First-principles data

Crystal & Symmetry & Theory & Remark & Formation energy referenced to the I4mm phases of K$_2$NiCl$_5$ and Cs$_2$NiCl$_5$ [meV atom⁻¹] \\
\hline
CsKNiCl5 & Imm2 & optPBE-vdW & doubtful: the cell and its end members may not have kept one structure & 12.32 \\